Formula & Space group & System & Theory & Result \\
\hline
Zn$_{3}$As$_{2}$ & P-1, #2 & temperature: 300 & Boltzmann equation in the hybrid HSE06 & mean width of the phonons, as a share of their frequency, in HSE06 at 300 K 11.5 % \\
Ti$_{5}$N$_{2}$ & C2/c, #15 & (310) slab & r2SCAN meta-GGA & work function 3.7 eV \\
TlV$_{3}$O$_{9}$ & Cc, #9 & (010) slab & r2SCAN+rVV10 & surface energy 0.8 J/m2 \\
BiMgGaS$_{4}$ & P4/nnc, #126 & - & r2SCAN+rVV10 & energy of formation -0.9 eV/atom \\
SnSbSeSF & C2/m, #12 & - & HSE06+D3 & energy of formation -0.9 eV/atom \\
Dy$_{4}$PbSb$_{3}$ & Pm-3m, #221 & - & r2SCAN meta-GGA & energy of formation -1.2 eV/atom \\
Mg$_{4}$Ti$_{2}$Ta$_{3}$N$_{9}$ & P-3m1, #164 & - & r2SCAN meta-GGA & net moment 0.0 μB/atom \\
Hf$_{2}$ZrO$_{6}$ & Imma, #74 & - & HSE06 hybrid DFT & calculated band gap 5.7 eV \\